Simulation summary

formula, system, functional, remark, result
gaseous TaCl5(C2H4), name: pentachloro(ethylene)tantalum, ωB97M-V//ωB97X-D3(BJ), -, tantalum 5d content of the orbital containing the added electron in the relaxed negative ion 55 %; chlorine 3p content of the orbital containing the added electron in the relaxed negative ion 23 %; carbon 2p content of the orbital containing the added electron in the relaxed negative ion 16 %; contribution from outside the free atoms' occupied shells to the extra electron's orbital in the optimised anion 5 %; root-mean-square radius of the excess electron's orbital at the optimized anion geometry 1.9 angstrom
(431) twin/matrix interface in β-Sn, -, GGA-PBEsol, not checked against measurements; a lower structure may exist; the work of separation may be too high, work of separation 1.04 J m-2
Al2O3 on InGaZnO4 (both amorphous), model's 2 O atoms bonded to two Zn and one Ga in the amorphous InGaZnO4 in a stack, PBEsol on HSE06 geometries, atoms' shifts narrowly missed their lab check; one small model of the interface, "mean initial-state O 1s core-level shift (CLS), referenced to the average BE inside the a-InGaZnO4 -0.26 eV; minimum initial-state ΔBE(O 1s) vs. mean line in the a-InGaZnO4 interior -0.56 eV; maximum initial-state O 1s XPS chemical shift, measured from the mean peak position inside the amorphous InGaZnO4 0.04 eV"
an isolated pair of neutral B and Cl atoms, "lowest electronic state found, relative to the separate atoms", scalar-relativistic ωB97M-V, not checked against measurements, interaction potential at an internuclear distance of 0.3 Å 923.3 eV; interaction potential at an internuclear distance of 0.35 Å 642.3 eV; interaction potential at an internuclear distance of 0.4 Å 458.7 eV; interaction potential at an internuclear distance of 0.45 Å 336.6 eV; interaction potential at an internuclear distance of 0.5 Å 253.9 eV; interaction potential at an internuclear distance of 0.6 Å 156.1 eV